| formula | symmetry | case | theory | result | experiment |
|---|---|---|---|---|---|
| Ba2Cu(BO3)2 | C2/m, monoclinic | at a temperature of 300 K | r2SCAN meta-GGA | lattice thermal conductivity (a) 2.0 W/(m K); lattice thermal conductivity (b) 4.9 W/(m K); lattice thermal conductivity (c) 2.9 W/(m K) | - |
| ilmenite-type calcium metastannate | - | at a temperature of 300 K | r2SCAN meta-GGA | lattice thermal conductivity (a) 14 W/(m K); lattice thermal conductivity (b) 14 W/(m K); lattice thermal conductivity (c) 9.5 W/(m K) | CaSnO3 (Pnma): thermal conductivity 0.0327 W/(cm K) (ceramic, 318.7 K, sample density 5.08 g/cm3, water absorption 0.57%, longitudinal heat flow), thermal conductivity 0.03 W/(cm K) (ceramic, 337.4 K, sample density 5.08 g/cm3, water absorption 0.57%, longitudinal heat flow) |
| ZrSnSe4 | Imm2, orthorhombic | at a temperature of 600 K | r2SCAN+rVV10 | lattice thermal conductivity (a) 2.5 W/(m K); lattice thermal conductivity (b) 1.5 W/(m K); lattice thermal conductivity (c) 0.45 W/(m K) | - |
| melilite-type dibarium magnesium disilicate | - | at a temperature of 300 K | r2SCAN meta-GGA | lattice thermal conductivity 3.6 W/(m K); isotopically pure lattice thermal conductivity 3.7 W/(m K); lattice thermal conductivity in 100 nm grains 2.4 W/(m K); lattice thermal diffusivity 1.9 mm²/s; isochoric heat capacity 1.93 MJ/(m³ K); heat capacity weighted anharmonic linewidth percent of frequency 2.0 | - |